Simulation summary

Formula  Space group  Case  Method  Remark  Defect formation energy at mid-gap [eV]
YAl7N8  Cm  Mg on Y's site, in the growth that favours it most  r²SCAN with HSE06 band edges  further charges may be stable; Its formation energy is below zero at every Fermi level, so either the crystal takes up this defect in bulk, or a competing phase that would limit it isn't listed  -1.59
GeAsSe  Pnna  interstitial H, in the growth that favours it most  r²SCAN+rVV10 with HSE06 band edges  -  1.38